Calculated properties

Stillinger-Weber (force field) predicts that HgZn4Se3Te2 in R3m has a softest optical mode frequency at q = 0 (negative if unstable) of 30.70 cm^-1. Stillinger-Weber (force field) predicts that Hg₅Zn₃SSe₇ in R3m has a softest optical mode frequency at q = 0 (negative if unstable) of 18.33 cm^-1. PET-OMat-S (machine-learned potential) gives Co₂Ti₂SiGe in P-6m2 a softest optical mode frequency at q = 0 (negative if unstable) of -62.90 cm^-1. rigid-ion Morse (force field) gives Li2GeO3 in Cmc21 (+0.5% biaxial strain in the (010) plane) a softest optical mode frequency at q = 0 (negative if unstable) of 129.0 cm^-1. GGA-PBEsol predicts that KSr₂AsBr₂ in P-6m2 has a softest optical mode frequency at q = 0 (negative if unstable) of 44.38 cm^-1. r²SCAN predicts that ScInN2 in P4/mmm has a softest optical mode frequency at q = 0 (negative if unstable) of 158.6 cm^-1 and an orientationally averaged electronic relative permittivity εr,∞ of 8.867. GGA-PBEsol gives Ba₂ScTaO₆ in P4/mmm a softest optical mode frequency at q = 0 (negative if unstable) of -49.00 cm^-1. MACE-MPA-0 (machine-learned potential) predicts that ScAlBN₃ in P3m1 has a softest optical mode frequency at q = 0 (negative if unstable) of -114.8 cm^-1.